First-principles data

With HSE, we obtain for an Au_Si center in 3C-silicon carbide (F-43m) (3C polytype, charge +1, spin 1, about C1 symmetry, nucleus: C with 3 Si at 1.86 to 1.89 Å and 1 Au at 2.11 Å, 3.46 Å from the atom with the most spin) (remark: the ground state is unsure) a ¹³C hyperfine tensor eigenvalue with the smallest absolute value of -1.59 MHz, a principal ¹³C hyperfine coupling constant of intermediate magnitude of 2.62 MHz, a ¹³C hyperfine tensor eigenvalue with the largest absolute value of 46.0 MHz and a part of the ¹³C hyperfine constant a_iso due to core-electron spin polarization of -19.3 MHz.